First-principles data

## InGa2Al3P6 [P-4m2], at 1.5 GPa
PET-OMAD-S (machine-learned potential) results
isotropic average of the lattice thermal conductivity tensor at 300 K: 26.72 W/m-K
lattice contribution to the thermal conductivity normal to the c axis at 300 K: 31.02 W/m-K
lattice thermal conductivity in the c direction at 300 K: 18.11 W/m-K
average lattice thermal conductivity of the isotopically pure crystal at 300 K: 27.00 W/m-K

## intermetallic TiNiPd2 [P4/mmm]
RPA@r²SCAN results
mixing enthalpy with respect to Pm-3m TiNi3 and Pm-3m TiPd3: 23.66 meV per atom

## InBiTe2 (indium bismuth telluride) [R3m]
r2SCAN meta-GGA results
E_f: -0.26 eV per atom

## Ir4Sb3AsSe4 [R3]
SCAN results
remark: doubtful: it includes the strain energy of another functional's geometry
mixing enthalpy with respect to P213 IrSbSe and P213 IrAsSe: 22.31 meV per atom

## Ba2Ag5LaSe5S [Cm], (010) in-plane biaxial strain of -0.5%
HSE06 hybrid DFT results
computed energy gap: 2.03 eV

## SnCd3SSe3 [R3m], at 1.5 GPa
SevenNet-l3i5 (machine-learned potential) results
V/N: 23.4 Å³ per atom

## Ca2AgY [P4mm]
r2SCAN meta-GGA results
near-Fermi-level density of states (DOS, window half-width ≈ 0.2 eV): 1.010 states/eV per atom
mean Fermi speed: 2.918 10⁵ m/s
polarization-averaged intraband plasma energy: 3.252 eV
ab-plane unscreened plasma frequency: 2.894 eV
ħω_p,c: 3.868 eV
orientation-averaged ρλ product: 17.72 10⁻¹⁶ Ω m²

## ordered Cd0.8Zn0.2Te [I-4m2]
GGA-PBEsol results
remark: without LO-TO splitting
highest optical phonon frequency at Γ: 175 cm^-1